DFT results

r²SCAN+rVV10 run on freestanding ZnO thin film with (110) surfaces and 10 cation layers derived from the Fm-3m rocksalt structure, before adsorption (remark: this method missed its lab check) finished: interlayer relaxation between cation layers 1 and 2 relative to the bulk (numbered from the surface, averaged over both faces) = -14.4 %, interlayer relaxation between cation layers 2 and 3 relative to the bulk (numbered from the surface, averaged over both faces) = 8.8 %, interlayer relaxation between cation layers 3 and 4 relative to the bulk (numbered from the surface, averaged over both faces) = -3.9 %, interlayer relaxation between cation layers 4 and 5 relative to the bulk (numbered from the surface, averaged over both faces) = 2.2 %, interlayer relaxation between cation layers 5 and 6 relative to the bulk (numbered from the surface, averaged over both faces) = -1.8 %
ωB97M-V//ωB97X-D3(BJ) run on gas-phase dissociation PO(OMe)2 → PO(OMe) + OCH3 (remark: not checked against measurements) finished: bond cleavage energy at 0 K = 1.71 eV
r²SCAN+rVV10 with PBEsol's Born charges and ε∞ run on perovskite CaTiO3 with 2 Hf for Ti in 8 formula units, one quasi-random cell, stress-free, space group P21, pseudocubic axes a ≤ b ≤ c, single domain at 0 K and fixed strain (remark: this method missed its lab check; a very soft mode makes the permittivity uncertain along one axis; functionals disagree over twofold along one direction; r2SCAN+rVV10 overestimates undoped CaTiO3's permittivity) finished: average static permittivity ⟨εs⟩ = 173, static κ along the a axis = 324, zero-frequency dielectric constant for E ∥ b = 112, c-axis static dielectric constant = 84.1
transition-state theory on optB88-vdW//r²SCAN+rVV10 run on amorphous SiO2 with 4.1 OH per nm², reaction O-H* + Ru(dmbd)(CO)3 → O-Ru(CO)3(dmbd·H)* (Ru(dmbd)(CO)3 = tricarbonyl(2,3-dimethylbutadiene)ruthenium) at a full inhibitor layer of (dimethylamino)trimethylsilane (bound by SiMe3(NMe2) + H* → SiC3H9* + C2H7N; 2.8 per nm²), less one molecule per cell,, 1.45 nm² cell, gas at 10 Pa (remark: not checked against measurements; one patch of a glass that a learned potential made; the product can fall back, so it assumes a further step that takes 1 s; the slab has a lower form; with estimated vibrations) finished: log10 of the net turnover frequency in s⁻¹ at 150 °C, neglecting competing reactions = -19.5, log10 of the net turnover frequency in s⁻¹ at 250 °C, neglecting competing reactions = -17.9, log10 of the net turnover frequency in s⁻¹ at 350 °C, neglecting competing reactions = -17.7
ωB97M-V//ωB97X-D3(BJ) run on cleavage of the MnCl₂–O bond in gas-phase MnOCl₂ (remark: not checked against measurements) finished: bond cleavage energy at 0 K = 2.14 eV
PBEsol + non-self-consistent spin-orbit coupling on rescaled r²SCAN geometries run on orthorhombic PtSi (platinum silicide) (Pnma, #62), unsupported 0.18-nm-thick nanosheet with (010) faces, made, 1 monolayer (remark: as cut, the layer is separate chains rather than a bonded sheet; partly reconstructed from the ideal cut) finished: N(EF) = 0.517 states/(eV atom)
CCSD(T)//ωB97X-D3(BJ) run on neutral loss of PH₃ on electron ionization of gaseous AuCl(PH₃) (products: AuCl⁺ + PH₃ + 2 e⁻) (remark: not checked against measurements) finished: thermodynamic energy threshold E_thr at 0 K = 12.79 eV
LAK on r²SCAN geometries run on amorphous oxide of In and Zn in the atomic ratio 1:3, O atom (bonded to 4 Zn; 3.88 Å from the defect) at interstitial H (charge -1; as H on metal; nearest metals Zn at 1.6 Å, Zn at 1.9 Å, In at 2.9 Å, Zn at 3.0 Å and Zn at 3.0 Å) (remark: such values missed their lab check; a learned potential made the glass; usually not the lowest form at this charge) finished: C_Q(¹⁷O) = 2.68 MHz
rev-vdW-DF2 run on COH on Ir(211) (remark: this method missed its lab check) finished: formation energy relative to CH₄(g), H₂O(g) and H₂(g) = 0.67 eV
transition-state theory on r²SCAN+rVV10 run on amorphous Si₃N₄ with surface densities of 4.3 NH₂ and 4.3 NH per nm², reaction N-H* + MoOF4 → N-MoOF3* + HF, lateral cell area 1.16 nm², under 10 Pa of gas (remark: not checked against measurements; its edge-sharing tetrahedra may be unusually reactive; one patch of a glass that a learned potential made; the slab has a lower form; with estimated vibrations) finished: Arrhenius-form activation energy for release of the gaseous product from the surface at 250 °C = 0.47 eV, base-10 logarithm of the Arrhenius A factor for release of the gaseous product from the surface, in s⁻¹, at 250 °C = 14.3, log10 k_des (k_des in s⁻¹) for the gaseous product at 250 °C = 9.8
scalar-relativistic MP2 run on an isolated pair of neutral N and Tc atoms, lowest electronic state found, classical scattering by the repulsive part of the potential, by centre-of-mass energy (remark: not checked against measurements) finished: momentum-transfer cross section at 100 eV = 2.38 Å², momentum-transfer cross section at 300 eV = 1.50 Å², momentum-transfer cross section at 1000 eV = 0.745 Å²
B2GP-PLYP-D3(BJ)//ωB97X-D3(BJ) run on gas-phase dissociative electron attachment e⁻ + SiMe2(SH) → SiMe(SH) + CH3⁻ (remark: not checked against measurements) finished: thermodynamic energy threshold E_thr at 0 K = 2.26 eV